Calculated properties

Ba2RuHgN in #123
functional: HSE
remark: without LO-TO splitting
highest Γ-point phonon frequency: 622 1/cm

MgLaNi2Sn2 in #164
functional: MACE-MPA-0 (machine-learned potential)
remark: without LO-TO splitting
highest Γ-point phonon frequency: 236 1/cm